When Al4NPAs2 (space group I-42m) is calculated with PET-MAD-S 1.6 (machine-learned potential), the elastic constant C44 is 73.54 GPa, the highest zone-centre vibration of the computed cell is 557.4 cm⁻¹, the Poisson's ratio (Hill average) is 0.257, the Vickers hardness (empirical estimate) is 8.416 GPa, the longitudinal speed of sound in a polycrystal is 7.062 km/s and the transverse speed of sound in a polycrystal is 4.041 km/s.
We ran PET-MAD-S 1.6 (machine-learned potential) on CaMg2Cu2 (space group I4/mmm) and found that its elastic constant C44 is 24.25 GPa, its Poisson's ratio (Hill average) is 0.309, its longitudinal speed of sound in a polycrystal is 4.724 km/s, its transverse speed of sound in a polycrystal is 2.482 km/s and its elastic Debye temperature is 302.2 K.